Calculated properties

Q: What does r²SCAN on r²SCAN+rVV10 geometries give for a surface Zr atom (bonded to 6 O, and to N of the adsorbate; 1.0 Å below the adsorbate-free surface's top heavy atom) beside the adsorbed product of the step O-H* + ZrCp(NMe2)3 → O-Zr(C5H5)(NMe2)2* + HNMe2 on surface-hydroxylated m-ZrO₂(001) (7.5 OH_br/nm²) (coverage 0.93 per nm²) (remark: the product may have lower forms)?
A: The Bader charge of Zr (ground state) is 2.65 e and the Bader charge of Zr (with the core hole, counting its charge) is 2.66 e.